formula  system  method  remark  result
Ca + Mn system (two neutral atoms in free space)  lowest potential curve found, separated-atom asymptote set to zero  scalar-relativistic CCSD(T)  not checked against measurements; less sure, as one determinant describes the pair poorly  pair interaction energy at an interatomic distance of 1.8 Å 4.218 eV; pair interaction energy at an interatomic distance of 2 Å 3.263 eV; pair interaction energy at an interatomic distance of 2.2 Å 2.506 eV; pair interaction energy at an interatomic distance of 2.4 Å 1.787 eV; pair interaction energy at an interatomic distance of 2.6 Å 1.357 eV; pair interaction energy at an interatomic distance of 2.8 Å 0.730 eV
Cu + Cd system (two neutral atoms in free space)  lowest potential curve found, separated-atom asymptote set to zero  scalar-relativistic LDA  not checked against measurements  pair interaction energy at an interatomic distance of 0.7 Å 627.2 eV; pair interaction energy at an interatomic distance of 0.8 Å 380.8 eV; pair interaction energy at an interatomic distance of 0.9 Å 239.3 eV; pair interaction energy at an interatomic distance of 1 Å 152.5 eV; pair interaction energy at an interatomic distance of 1.1 Å 97.20 eV; pair interaction energy at an interatomic distance of 1.2 Å 61.61 eV
Cl + Ga system (two neutral atoms in free space)  lowest potential curve found, separated-atom asymptote set to zero  scalar-relativistic Hartree-Fock  not checked against measurements  pair interaction energy at an interatomic distance of 0.5 Å 1033.7 eV; pair interaction energy at an interatomic distance of 0.6 Å 564.7 eV; pair interaction energy at an interatomic distance of 0.7 Å 318.5 eV; pair interaction energy at an interatomic distance of 0.8 Å 191.9 eV; pair interaction energy at an interatomic distance of 0.9 Å 122.3 eV; pair interaction energy at an interatomic distance of 1 Å 80.41 eV
Ne + Te system (two neutral atoms in free space)  lowest potential curve found, separated-atom asymptote set to zero  scalar-relativistic LDA  not checked against measurements  pair interaction energy at an interatomic distance of 1.1 Å 53.62 eV; pair interaction energy at an interatomic distance of 1.2 Å 33.52 eV; pair interaction energy at an interatomic distance of 1.3 Å 21.21 eV; pair interaction energy at an interatomic distance of 1.4 Å 13.61 eV; pair interaction energy at an interatomic distance of 1.5 Å 8.857 eV; pair interaction energy at an interatomic distance of 1.6 Å 5.865 eV
N + V system (two neutral atoms in free space)  lowest potential curve found, separated-atom asymptote set to zero  scalar-relativistic r²SCAN  not checked against measurements  pair interaction energy at an interatomic distance of 0.35 Å 981.4 eV; pair interaction energy at an interatomic distance of 0.4 Å 710.0 eV; pair interaction energy at an interatomic distance of 0.45 Å 524.5 eV; pair interaction energy at an interatomic distance of 0.5 Å 386.9 eV; pair interaction energy at an interatomic distance of 0.6 Å 207.9 eV
He + Re system (two neutral atoms in free space)  lowest potential curve found, separated-atom asymptote set to zero  scalar-relativistic r²SCAN  not checked against measurements; lacks spin-orbit coupling, which matters here  pair interaction energy at an interatomic distance of 2 Å 0.831 eV; pair interaction energy at an interatomic distance of 2.2 Å 0.534 eV; pair interaction energy at an interatomic distance of 2.4 Å 0.348 eV; pair interaction energy at an interatomic distance of 2.6 Å 0.226 eV; pair interaction energy at an interatomic distance of 2.8 Å 0.147 eV; pair interaction energy at an interatomic distance of 3 Å 0.095 eV
H + V system (two neutral atoms in free space)  lowest potential curve found, separated-atom asymptote set to zero  scalar-relativistic MP2  not checked against measurements  pair interaction energy at an interatomic distance of 0.25 Å 380.2 eV; pair interaction energy at an interatomic distance of 0.3 Å 258.4 eV; pair interaction energy at an interatomic distance of 0.35 Å 179.3 eV; pair interaction energy at an interatomic distance of 0.4 Å 126.6 eV; pair interaction energy at an interatomic distance of 0.45 Å 90.95 eV; pair interaction energy at an interatomic distance of 0.5 Å 66.51 eV
Se + Re system (two neutral atoms in free space)  lowest potential curve found, separated-atom asymptote set to zero  scalar-relativistic MP2  not checked against measurements  pair interaction energy at an interatomic distance of 0.6 Å 1574.0 eV; pair interaction energy at an interatomic distance of 0.7 Å 873.7 eV; pair interaction energy at an interatomic distance of 0.8 Å 517.5 eV; pair interaction energy at an interatomic distance of 0.9 Å 318.9 eV
O + Cl system (two neutral atoms in free space)  lowest potential curve found, separated-atom asymptote set to zero  scalar-relativistic Hartree-Fock  not checked against measurements  pair interaction energy at an interatomic distance of 0.8 Å 70.56 eV; pair interaction energy at an interatomic distance of 0.9 Å 37.80 eV; pair interaction energy at an interatomic distance of 1 Å 19.64 eV; pair interaction energy at an interatomic distance of 1.1 Å 9.715 eV; pair interaction energy at an interatomic distance of 1.2 Å 4.414 eV; pair interaction energy at an interatomic distance of 1.3 Å 1.699 eV
Be + Cr system (two neutral atoms in free space)  lowest potential curve found, separated-atom asymptote set to zero  scalar-relativistic LDA  not checked against measurements  pair interaction energy at an interatomic distance of 0.7 Å 81.38 eV; pair interaction energy at an interatomic distance of 0.8 Å 46.92 eV; pair interaction energy at an interatomic distance of 0.9 Å 27.39 eV; pair interaction energy at an interatomic distance of 1 Å 16.64 eV; pair interaction energy at an interatomic distance of 1.1 Å 10.84 eV; pair interaction energy at an interatomic distance of 1.2 Å 7.564 eV
S + Tl system (two neutral atoms in free space)  lowest potential curve found, separated-atom asymptote set to zero  scalar-relativistic PBE0  not checked against measurements; lacks spin-orbit coupling, which matters here  pair interaction energy at an interatomic distance of 1.6 Å 8.744 eV; pair interaction energy at an interatomic distance of 1.8 Å 1.347 eV; pair interaction energy at an interatomic distance of 2 Å -1.697 eV; pair interaction energy at an interatomic distance of 2.2 Å -2.730 eV
Al + Cd system (two neutral atoms in free space)  lowest potential curve found, separated-atom asymptote set to zero  scalar-relativistic LDA  not checked against measurements  pair interaction energy at an interatomic distance of 0.5 Å 1173.8 eV; pair interaction energy at an interatomic distance of 0.6 Å 672.1 eV; pair interaction energy at an interatomic distance of 0.7 Å 412.5 eV; pair interaction energy at an interatomic distance of 0.8 Å 264.2 eV; pair interaction energy at an interatomic distance of 0.9 Å 165.5 eV; pair interaction energy at an interatomic distance of 1 Å 103.1 eV
Tc + Os system (two neutral atoms in free space)  lowest potential curve found, separated-atom asymptote set to zero  scalar-relativistic ωB97M-V  not checked against measurements  pair interaction energy at an interatomic distance of 0.8 Å 656.8 eV; pair interaction energy at an interatomic distance of 0.9 Å 386.0 eV; pair interaction energy at an interatomic distance of 1 Å 229.2 eV
an isolated pair of neutral H and Ag atoms  lowest electronic state found, relative to the separate atoms  scalar-relativistic CCSD(T)  not checked against measurements  pair interaction energy at an interatomic distance of 0.25 Å 615.8 eV; pair interaction energy at an interatomic distance of 0.3 Å 420.2 eV; pair interaction energy at an interatomic distance of 0.35 Å 292.5 eV; pair interaction energy at an interatomic distance of 0.4 Å 205.9 eV; pair interaction energy at an interatomic distance of 0.45 Å 146.5 eV; pair interaction energy at an interatomic distance of 0.5 Å 105.4 eV
an isolated pair of neutral As and Lu atoms  lowest electronic state found, relative to the separate atoms  scalar-relativistic LDA  not checked against measurements  pair interaction energy at an interatomic distance of 0.8 Å 469.2 eV; pair interaction energy at an interatomic distance of 0.9 Å 286.1 eV; pair interaction energy at an interatomic distance of 1 Å 178.9 eV; pair interaction energy at an interatomic distance of 1.1 Å 112.6 eV; pair interaction energy at an interatomic distance of 1.2 Å 71.01 eV; pair interaction energy at an interatomic distance of 1.3 Å 44.71 eV
Na + Co system (two neutral atoms in free space)  lowest potential curve found, separated-atom asymptote set to zero  scalar-relativistic CCSD(T)  not checked against measurements  pair interaction energy at an interatomic distance of 0.15 Å 10116.7 eV; pair interaction energy at an interatomic distance of 0.2 Å 5752.3 eV; pair interaction energy at an interatomic distance of 0.25 Å 3625.2 eV; pair interaction energy at an interatomic distance of 0.35 Å 1649.1 eV; pair interaction energy at an interatomic distance of 0.4 Å 1132.5 eV; pair interaction energy at an interatomic distance of 0.45 Å 799.7 eV
V + Mn system (two neutral atoms in free space)  lowest potential curve found, separated-atom asymptote set to zero  scalar-relativistic Hartree-Fock  not checked against measurements  pair interaction energy at an interatomic distance of 1.1 Å 37.81 eV; pair interaction energy at an interatomic distance of 1.2 Å 25.49 eV; pair interaction energy at an interatomic distance of 1.3 Å 17.90 eV; pair interaction energy at an interatomic distance of 1.4 Å 13.11 eV; pair interaction energy at an interatomic distance of 1.5 Å 9.938 eV; pair interaction energy at an interatomic distance of 1.6 Å 7.718 eV
Li + Ru system (two neutral atoms in free space)  lowest potential curve found, separated-atom asymptote set to zero  scalar-relativistic ωB97M-V  not checked against measurements  pair interaction energy at an interatomic distance of 0.1 Å 8970.0 eV; pair interaction energy at an interatomic distance of 0.125 Å 6181.1 eV; pair interaction energy at an interatomic distance of 0.15 Å 4471.7 eV; pair interaction energy at an interatomic distance of 0.2 Å 2618.1 eV; pair interaction energy at an interatomic distance of 0.25 Å 1700.4 eV; pair interaction energy at an interatomic distance of 0.3 Å 1158.3 eV
homonuclear pair of neutral bismuth atoms in isolation  lowest potential curve found, separated-atom asymptote set to zero  scalar-relativistic ωB97M-V  not checked against measurements; lacks spin-orbit coupling, which matters here  pair interaction energy at an interatomic distance of 2 Å 4.716 eV; pair interaction energy at an interatomic distance of 2.2 Å 0.141 eV; pair interaction energy at an interatomic distance of 2.4 Å -1.636 eV; pair interaction energy at an interatomic distance of 2.6 Å -2.021 eV
Kr + Au system (two neutral atoms in free space)  lowest potential curve found, separated-atom asymptote set to zero  scalar-relativistic MP2  not checked against measurements  pair interaction energy at an interatomic distance of 0.5 Å 3355.1 eV; pair interaction energy at an interatomic distance of 0.6 Å 1788.8 eV; pair interaction energy at an interatomic distance of 0.7 Å 1036.3 eV; pair interaction energy at an interatomic distance of 0.8 Å 628.6 eV; pair interaction energy at an interatomic distance of 0.9 Å 386.8 eV; pair interaction energy at an interatomic distance of 1 Å 240.3 eV
Zr + Re system (two neutral atoms in free space)  lowest potential curve found, separated-atom asymptote set to zero  scalar-relativistic Hartree-Fock  not checked against measurements  pair interaction energy at an interatomic distance of 0.35 Å 10101.7 eV; pair interaction energy at an interatomic distance of 0.4 Å 6940.4 eV; pair interaction energy at an interatomic distance of 0.45 Å 4871.6 eV; pair interaction energy at an interatomic distance of 0.5 Å 3437.1 eV; pair interaction energy at an interatomic distance of 0.6 Å 1816.7 eV; pair interaction energy at an interatomic distance of 0.7 Å 1040.7 eV
an isolated pair of neutral C and Ag atoms  lowest electronic state found, relative to the separate atoms  scalar-relativistic PBE0  not checked against measurements  pair interaction energy at an interatomic distance of 0.15 Å 9284.7 eV; pair interaction energy at an interatomic distance of 0.2 Å 5467.3 eV; pair interaction energy at an interatomic distance of 0.25 Å 3436.4 eV; pair interaction energy at an interatomic distance of 0.3 Å 2248.5 eV; pair interaction energy at an interatomic distance of 0.35 Å 1531.9 eV; pair interaction energy at an interatomic distance of 0.4 Å 1085.3 eV
F + Br system (two neutral atoms in free space)  lowest potential curve found, separated-atom asymptote set to zero  scalar-relativistic MP2  not checked against measurements  pair interaction energy at an interatomic distance of 1 Å 40.36 eV; pair interaction energy at an interatomic distance of 1.1 Å 21.49 eV; pair interaction energy at an interatomic distance of 1.2 Å 10.52 eV; pair interaction energy at an interatomic distance of 1.3 Å 4.158 eV; pair interaction energy at an interatomic distance of 1.4 Å 0.527 eV; pair interaction energy at an interatomic distance of 1.5 Å -1.465 eV
an isolated pair of neutral Si and Cl atoms  lowest electronic state found, relative to the separate atoms  scalar-relativistic MP2  not checked against measurements  pair interaction energy at an interatomic distance of 1.5 Å 2.479 eV; pair interaction energy at an interatomic distance of 1.6 Å -0.622 eV; pair interaction energy at an interatomic distance of 1.8 Å -3.595 eV
Cu + Pd system (two neutral atoms in free space)  lowest potential curve found, separated-atom asymptote set to zero  scalar-relativistic MP2  not checked against measurements  pair interaction energy at an interatomic distance of 1.6 Å 7.696 eV; pair interaction energy at an interatomic distance of 2 Å -0.433 eV; pair interaction energy at an interatomic distance of 2.2 Å -0.666 eV
an isolated pair of neutral Na and K atoms  lowest electronic state found, relative to the separate atoms  scalar-relativistic Hartree-Fock  not checked against measurements  pair interaction energy at an interatomic distance of 2.6 Å 0.772 eV; pair interaction energy at an interatomic distance of 2.8 Å 0.485 eV
Al + Cs system (two neutral atoms in free space)  lowest potential curve found, separated-atom asymptote set to zero  scalar-relativistic Hartree-Fock  not checked against measurements  pair interaction energy at an interatomic distance of 0.25 Å 7581.5 eV; pair interaction energy at an interatomic distance of 0.3 Å 5060.7 eV; pair interaction energy at an interatomic distance of 0.35 Å 3493.5 eV; pair interaction energy at an interatomic distance of 0.4 Å 2463.8 eV; pair interaction energy at an interatomic distance of 0.45 Å 1791.3 eV; pair interaction energy at an interatomic distance of 0.5 Å 1339.4 eV
Li + Ne system (two neutral atoms in free space)  lowest potential curve found, separated-atom asymptote set to zero  scalar-relativistic CCSD(T)  not checked against measurements  pair interaction energy at an interatomic distance of 0.05 Å 6307.8 eV; pair interaction energy at an interatomic distance of 0.07 Å 4059.8 eV; pair interaction energy at an interatomic distance of 0.1 Å 2458.1 eV; pair interaction energy at an interatomic distance of 0.125 Å 1746.5 eV; pair interaction energy at an interatomic distance of 0.15 Å 1291.0 eV; pair interaction energy at an interatomic distance of 0.2 Å 761.2 eV
Kr + Hf system (two neutral atoms in free space)  lowest potential curve found, separated-atom asymptote set to zero  scalar-relativistic Hartree-Fock  not checked against measurements; lacks spin-orbit coupling, which matters here  pair interaction energy at an interatomic distance of 1.8 Å 12.30 eV; pair interaction energy at an interatomic distance of 2 Å 6.421 eV; pair interaction energy at an interatomic distance of 2.2 Å 3.489 eV; pair interaction energy at an interatomic distance of 2.4 Å 2.019 eV; pair interaction energy at an interatomic distance of 2.6 Å 1.265 eV; pair interaction energy at an interatomic distance of 2.8 Å 0.851 eV
Co + Pb system (two neutral atoms in free space)  lowest potential curve found, separated-atom asymptote set to zero  scalar-relativistic ωB97M-V  not checked against measurements  pair interaction energy at an interatomic distance of 0.8 Å 482.7 eV; pair interaction energy at an interatomic distance of 0.9 Å 298.9 eV
Ar + Sr system (two neutral atoms in free space)  lowest potential curve found, separated-atom asymptote set to zero  scalar-relativistic CCSD(T)  not checked against measurements  pair interaction energy at an interatomic distance of 0.4 Å 2479.3 eV; pair interaction energy at an interatomic distance of 0.45 Å 1768.8 eV; pair interaction energy at an interatomic distance of 0.5 Å 1288.4 eV; pair interaction energy at an interatomic distance of 0.6 Å 744.2 eV; pair interaction energy at an interatomic distance of 0.7 Å 470.5 eV; pair interaction energy at an interatomic distance of 0.8 Å 312.4 eV
F + W system (two neutral atoms in free space)  lowest potential curve found, separated-atom asymptote set to zero  scalar-relativistic r²SCAN  not checked against measurements; lacks spin-orbit coupling, which matters here  pair interaction energy at an interatomic distance of 0.8 Å 164.1 eV; pair interaction energy at an interatomic distance of 0.9 Å 95.46 eV; pair interaction energy at an interatomic distance of 1 Å 55.40 eV; pair interaction energy at an interatomic distance of 1.1 Å 31.25 eV; pair interaction energy at an interatomic distance of 1.2 Å 16.37 eV; pair interaction energy at an interatomic distance of 1.3 Å 7.261 eV